Task: estimate the HSE06 result for the V7W2Mo2(001) surface (C2/m) (5.7 Å thin film).
Answer: calculated E_gap 0.00 eV

Task: estimate the PBEsol result for the LuBiO4(010) surface (C2/c) (16.4 Å thin film).
Answer: ionization energy 7.14 eV

Task: estimate the r2SCAN result for La3GeSe2 (Immm).
Answer: unit-cell edge length a 4.380 Å, b-axis lattice constant 6.158 Å and c 13.12 Å

Task: estimate the PBEsol result for the SrMg2Bi2(110) surface (C2/m) (9.0 Å thin film).
Answer: E_surf 0.46 J/m^2

Task: estimate the SevenNet-0 (machine-learned potential) result for Hf5Mn4Fe (P4/mmm).
Answer: E_form -0.23 eV/atom

Q: What does v2-sregTM give for the TaPd8(100) surface (I4/mmm) (8.2 Å thin film)?
A: The calculated E_gap is 0.00 eV.

Q: What does HSE06 give for the KMnF3(001) surface (P21/m) (8.8 Å thin film) (remark: not the ground state)?
A: The calculated E_gap is 3.70 eV.

Q: What does PBEsol+D3(BJ) give for substitutional Cd on the Ga site in Mg5Ga2 (C2/c) (1 of 8 replaced) (remark: doubtful: it includes the strain energy of another functional's geometry)?
A: The substitution energy is 0.35 eV.

Task: estimate the HSE06 result for BaAg2O2 (I41/amd).
Answer: median of the energy distribution of optical transitions 6.665 eV

Q: What does PBEsol give for the Hf3Ir3GaGe2(10-10) surface (P-62m) (11.3 Å thin film)?
A: The E_surf is 2.65 J/m^2.

Q: What does SOGGA give for the rock-salt ScAs(001) surface (Fm-3m) (10.8 Å thin film)?
A: The E_surf is 0.83 J/m^2.

Task: estimate the r2SCAN+rVV10 result for a neutral missing Te atom (next to 1 Cr and 3 Cu) in BaCuCrTe3 (P21/m) (24-atom host supercell).
Answer: total magnetic moment per cell 12 μ_B and highest spin magnetic moment among all atomic sites 3.456 μ_B